Within r2SCAN+rVV10, InSn4Bi4Sb3 [P3m1] is found to have an average volume per atom of 30.9 Å³ per atom. chalcopyrite BeGeAs2 was studied in HSE06 hybrid DFT, where its calculated VBM–CBM gap equals 1.30 eV. The (10-2) surface of Bi4As3Te [Pm] was studied in r2SCAN+rVV10, where its surface energy equals 0.41 J m⁻². Within r2SCAN meta-GGA, Ga3LaSrO7 [Cmm2] is found to have a bulk elastic modulus of 108 GPa. Within r2SCAN+rVV10, Sc2SbTe [R-3m] is found to have a heat of formation of -1.25 eV/atom. Within r2SCAN meta-GGA, tetragonal AlPt3 [P4/mbm] is found to have a calculated VBM–CBM gap of 0.00 eV. Within Boltzmann equation in r2SCAN, Ga12HgCs4Sb6P4 [I-42m] is found to have an off-diagonal fraction κ_OD/κ_L at 300 K (BTE, r2SCAN) of 8.45 %, a max-to-min anisotropy ratio of the phonon thermal conductivity at 300 K from r²SCAN BTE calculations of 1.01, a lattice thermal conductivity along the least conductive direction at 300 K (BTE, r2SCAN) of 1.73 W/mK, a mean phonon Γ/ω at 300 K (r2SCAN BTE) of 1.46 % and a direction-averaged lattice contribution to the thermal conductivity at 300 K from Boltzmann transport theory at the r2SCAN level of 1.74 W/mK. Within HSE06 hybrid DFT, Bi3LaSr3 [R3c] is found to have a calculated minimum direct band gap of 1.06 eV. La4Ba3O9 [R3] was studied in r2SCAN meta-GGA, where its average volume per atom equals 19.8 Å³ per atom. Within r2SCAN, harmonic, AlBiLaSr2O4 [P4/nmm] is found to have a minimum optical phonon frequency at q = 0 (r2SCAN, imaginary given as negative) of 39 cm^-1, a largest vibrational wavenumber at the Brillouin-zone centre (r2SCAN, LO shift omitted) of 745 cm^-1, a lowest r2SCAN phonon frequency at zone-boundary points q = G/2 (negative if imaginary) of 21 cm^-1 and a r²SCAN maximum phonon frequency ω_max of 745 cm^-1. AuBaO2 [P4/mmm] was studied in r2SCAN, from the optical spectrum, where its ω_p,intra equals 4.94 eV. Within r2SCAN meta-GGA, the (110) surface of normal spinel Mg2SnO4 [Fd-3m] is found to have a surface energy of 1.67 J m⁻². A (0 0 1)-oriented surface of PdOsZrHfSb2 [Pmm2] was studied in r2SCAN meta-GGA (remark: may be polar), where its surface energy equals 1.55 J m⁻². Ta3NbO6 [P-1] (temperature: 300, grain: 50) was studied in r2SCAN meta-GGA, where its lattice thermal conductivity along the most conductive direction at 300 K (BTE, r2SCAN) equals 14.16 W/mK, its isotropic average of the lattice thermal conductivity tensor at 300 K without isotopic disorder (phonon Boltzmann equation, r2SCAN meta-GGA) equals 13.54 W/mK, its Γ_4ph/Γ_total of heat-carrying phonons at 300 K (r2SCAN, BTE) equals 1.6 %, its thermal-conductivity-weighted median phonon mean free path at 300 K from r2SCAN BTE calculations equals 136.2 nm, its κ_lat along the a axis at 300 K from the phonon Boltzmann equation in r2SCAN equals 12.95 W/mK and its BTE-calculated b-direction phonon thermal conductivity κ_ph at 300 K in r2SCAN equals 13.68 W/mK. PdLi2H3 [C2/m] was studied in r2SCAN meta-GGA, where its heat of formation equals -0.40 eV/atom. Within Boltzmann equation in r2SCAN, SnSrTeO6 [P312] is found to have a max-to-min anisotropy ratio of the phonon thermal conductivity at 300 K from r²SCAN BTE calculations of 2.28, a lattice thermal conductivity along the least conductive direction at 300 K (BTE, r2SCAN) of 4.36 W/mK, a mean phonon Γ/ω (r2SCAN, 300 K) of 1.0 % and a direction-averaged lattice contribution to the thermal conductivity at 300 K from Boltzmann transport theory at the r2SCAN level of 8.09 W/mK.